First-principles data

Calculations on SiH2I2 adsorbed on a full inhibitor layer of butanethiol (bound by BuSH → C4H9S* + ½ H2; 6.1 per nm²) on clean copper (111) surface (surface cell area 1.48 nm²) with r²SCAN+rVV10 yield a shortest I–H distance between the molecule and an inhibitor (I in the molecule, H in the inhibitor) of 3.47 angstrom, a precursor Si height relative to the top of the undisturbed layer (highest heavy atom) of 3.4 angstrom and a sum of the Bader net atomic charges over the adsorbed molecule of 0.02 e.

With PBE0-D3(BJ), we obtain for the gas-phase reaction SnH3(OEt) → SnH4 + MeCHO an imaginary frequency of the transition state (absolute value) of 765 1/cm, a breaking C-H bond length in the transition state of 1.420 angstrom, a breaking Sn-O bond length in the transition state of 2.346 angstrom and a Sn-H distance of the forming bond at the TS of 1.891 angstrom.

With PBEsol on r²SCAN+rVV10 geometries, we obtain for the Ti-site Mn dopant–oxygen vacancy complex at the 180° (100) domain wall in tetragonal PbTiO$_3$ (with a and b clamped to SrTiO3, charge 0, defect at (0.5, 0.5, 0.5) and (0.5, 0.5, 0) of the non-polar parent's cell, one defect per 65 Å² of wall) (remark: not checked against measurements; the defect partly reverses its neighbours) a magnitude of the energy change of the defect from one domain to the other of 0.203 eV.

Calculations on an extra Cu atom in amorphous Ta36Si14N50 (relaxed from the largest voids, mean over sites) with r2SCAN (remark: a learned potential made the glass) yield a Bader effective charge of Cu at the easiest hop's saddle, positive for electron loss of 0.19 e, a volume enclosed by the zero-flux surfaces around Cu at the lowest-barrier hop's saddle point of 12.8 Å3, an atomic magnetic moment of Cu at the saddle of the minimum-barrier hop of 0.0 μ_B and a closest-atom distance from Cu at the transition state of the lowest-barrier diffusion hop of 1.97 angstrom.

Calculations on an O atom (bonded to 4 In at 2.11 to 2.32 Å) in amorphous In-Ga-Zn oxide (In:Ga:Zn = 10:1:1) (defect-free, quenched sample 2) with HSE06 on r²SCAN geometries (remark: such values missed their lab check; a learned potential made the glass; the sign means little, as η is near 1) yield a nuclear quadrupole coupling constant C_Q of ¹⁷O of 2.43 MHz.

With RPBE//rev-vdW-DF2, we obtain for RuCl2(CO)3 on the (0001) surface of ruthenium (remark: the same calculation in rev-vdW-DF2 missed its lab check on binding energies; some starts fell apart, so it may be short-lived) a Gibbs adsorption energy within the harmonic approximation at 200 °C and 10 Pa of -1.35 eV, a Gibbs adsorption energy within the harmonic approximation at 300 °C and 10 Pa of -1.07 eV and a Gibbs adsorption energy within the harmonic approximation at 400 °C and 10 Pa of -0.79 eV.

With r²SCAN ΔSCF, we obtain for a Zr atom occupying a Si lattice site adjacent to a C atom occupying a Si lattice site in alpha-quartz O$_2$Si (charge 0, atom: C with 4 O at 1.36 to 1.41 Å, part of the defect) (remark: such values missed their lab check) a C 1s XPS chemical shift vs. C on the Si site (q = 0) of -0.58 eV, a C 1s BE shift due to initial-state effects, relative to the C-on-Si defect at q = 0 of -0.48 eV and a final-state contribution to the C 1s core-level shift relative to C on the Si site in charge state 0 of -0.10 eV.

With rev-vdW-DF2, we obtain for Ti_Ir in Ir(111) (site depth 4.4 Å) a Δz of Ti from the topmost clean-surface atoms (positive outward) of -4.40 angstrom, an off-center displacement of Ti of 0.00 angstrom, a r(Ti–nearest Ir) of 2.69 angstrom, a Bader net atomic charge Q(Ti) of 1.44 e and a maximum host-atom displacement of 0.04 angstrom.